{"formula": "RhRuSnZn(110) slab", "sg": "F-43m, #216", "case": "6.5 Å thin film", "xc": "r²SCAN+rVV10", "electron work function [eV]": 4.72}
{"formula": "AlLiO6Si2(001) slab", "sg": "C2/c, #15", "case": "7.4 Å thin film", "xc": "r²SCAN+D3(BJ)", "surface energy γ [J m-2]": 1.84}
{"formula": "AuCa6Sb2", "sg": "P-62m, #189", "xc": "DFT (PBEsol)", "bulk modulus [GPa]": 40}
{"formula": "LaO8Si2Ta", "sg": "I-4, #82", "case": "nitrogen substitutional on oxygen (site 2 of 2), sublattice concentration 1/32", "xc": "DFT (PBEsol)", "total magnetic moment per cell [μB]": 1, "maximum local spin moment [μB]": 0.462}
{"formula": "laurionite-type HIOPb(010) slab", "case": "10.4 Å thin film", "xc": "r²SCAN+rVV10", "remark": "doubtful: it includes the strain energy of another functional's geometry", "surface energy γ [J m-2]": 0.39}
{"formula": "Ta4W5(101) slab", "sg": "I4/mmm, #139", "case": "6.1 Å thin film", "xc": "HSE06 hybrid DFT", "calculated VBM–CBM gap [eV]": 0.00}
{"formula": "Ag2AlBO4", "sg": "I-4", "case": "(100) surface, 7.2 Å film", "xc": "DFT (PBEsol)", "ionization potential (IP) [eV]": 5.57}
{"formula": "BiScZr2(110) slab", "sg": "Cmcm, #63", "case": "8.3 Å thin film", "xc": "HSE06 hybrid DFT", "remark": "doubtful: it includes the strain energy of another functional's geometry", "surface energy γ [J m-2]": 1.66}
{"formula": "LaMgSn6", "sg": "P4/mmm, #123", "case": "neutral magnesium on the lanthanum site, vs. pure elements, 32 atoms/cell", "xc": "r2SCAN meta-GGA", "energy of formation [eV]": 3.13}
{"formula": "pyrite-type N2Pd", "case": "copper substitutional on palladium, sublattice concentration 1/16", "xc": "optB86b-vdW", "calculated highest occupied to lowest unoccupied eigenvalue gap [eV]": 0.000}
{"formula": "AsNi2Sn", "sg": "Pmmn, #59", "xc": "r2SCAN meta-GGA", "DOS within ~0.4 eV of EF [states/eV per atom]": 0.499}
{"formula": "Ga3NiSn2Y3", "sg": "P31m, #157", "case": "neutral vacancy on the tin sublattice, vs. pure elements, 27 atoms/cell", "xc": "r²SCAN+SOC", "remark": "doubtful: it includes the strain energy of another functional's geometry", "energy of formation [eV]": 1.49}
{"formula": "AgRh2Zn3", "sg": "Cmmm, #65", "xc": "vdW-DF3-opt1", "remark": "doubtful: it includes the strain energy of another functional's geometry", "formation energy [eV/atom]": -0.33}
{"formula": "Cr3Si", "sg": "Pm-3n", "case": "Pd substituting for Si, 1 in 8", "xc": "PET-OMat-S (machine-learned potential)", "energy of substitution [eV]": 2.37}
{"formula": "Co6CuNi3", "sg": "Amm2, #38", "xc": "PBEsol+DMFT", "maximum long-time d-shell magnetic moment in the paramagnetic phase [μB]": 1.073, "maximum instantaneous local moment of a d shell [μB]": 1.684, "quasiparticle mass renormalisation": 2.575}
{"formula": "Cu3NiO4", "sg": "Fmmm", "xc": "DFT (PBEsol)", "remark": "doubtful", "mixing enthalpy with respect to P42/mmc CuO and P42/mmc NiO [meV/atom]": 1.598}